Calculations on Au5Sn (R32) with optB88-vdW (remark: doubtful: the k-mesh, or the interpolation on it, may be too coarse) yield a mean density of states in a window of roughly ±0.4 eV centred on E_F of 0.267 states/eV per atom.